[r2SCAN+rVV10] Y4CI5 (#12) (remark: metallic, and in good metals electrons carry most of the heat): K/G = 1.37, longitudinal sound velocity = 3.38 km/s, v_t = 2.06 km/s, mean acoustic wave velocity = 2.27 km/s, Debye temp. = 217 K, minimum phonon thermal conductivity = 0.43 W/m-K